Calculations on intermetallic BaAg7Al5 (Imm2) with r2SCAN yield a ħω_p (intraband, unscreened) of 4.05 eV, an unscreened plasma energy (minimum over polarisation directions) of 3.65 eV, a lowest plasmon energy of 8.69 eV, a plasmonic figure of merit −ε′/ε″ at 633 nm of 0.63, a solar absorptivity of the opaque material of 30 % and a VLT (10 nm film) of 22 %.